Computed values

1. rhombohedral Bi2Se3 (R-3m): r²SCAN+D3(BJ) ΔEf -0.4 eV per atom; vs experimental value: formation enthalpy -0.294 eV/atom (298 K, vapour pressure)
2. TlAgAl2F8 (I4/mmm): r2SCAN ΔEf -3.1 eV per atom
3. Ni2PdSi4Zr (Pm): PBE (remark: doubtful: it includes the strain energy of another functional's geometry) ΔEf -0.5 eV per atom
4. Cd4SSe2Te (Pm): PET-OMat-S+D3(BJ) (machine-learned potential) ΔEf -0.5 eV per atom
5. AlGaIn6N8 (Cm): SevenNet-l3i5 (machine-learned potential) ΔEf -0.2 eV per atom
6. CGeSi2Sn (Cm): MACE-MPA-0 (machine-learned potential) ΔEf 0.3 eV per atom
7. AsLaMn (P4/nmm): LDA (remark: doubtful: it includes the strain energy of another functional's geometry) ΔEf -0.7 eV per atom
8. GeLi4O8SiZn2 (Pm): vdW-DF ΔEf -2.3 eV per atom